DFT (PBEsol) run on intermetallic RhZn2Ga in #11, (001) plane strained biaxially by +0.5% finished: calculated band gap Eg = 0.00 eV
HSE06 hybrid DFT run on Pb2STe in #12 finished: calculated band gap Eg = 1.07 eV
HSE06 hybrid DFT run on PbB2S4 in #97 finished: calculated band gap Eg = 3.36 eV
HSE06 hybrid DFT run on AgSnGaF6 (silver tin gallium fluoride) in #143, (0001) plane strained biaxially by +1.5% finished: calculated band gap Eg = 5.05 eV